crystal & system & functional & remark & force on HfCl$_4$ at 251.04 fs (positive back toward the surface) [eV/Å] & force on HfCl$_4$ at 299.03 fs (positive back toward the surface) [eV/Å] & force on HfCl$_4$ at 353.03 fs (positive back toward the surface) [eV/Å] & force on HfCl$_4$ at 410.03 fs (positive back toward the surface) [eV/Å] & force on HfCl$_4$ at 470.03 fs (positive back toward the surface) [eV/Å] & force on HfCl$_4$ at 536.03 fs (positive back toward the surface) [eV/Å] \\
\hline
initially bare amorphous HfO$_2$ surface with O replaced by 2 Cl (7.5 per nm²) & recoil ejection of HfCl4 from the surface, HfCl$_4$ kicked as a unit along the outward surface normal, shared ligands included, bound by 2 Hf-Cl and 1 Cl-Hf bonds, Hf 1.39 Å below the topmost atom, 1.19 nm² supercell, T = 0 K, one 5.693 eV recoil trajectory & r²SCAN molecular dynamics & a learned potential made the glass & 1.12 & 0.36 & 0.49 & 0.31 & 0.29 & 0.05 \\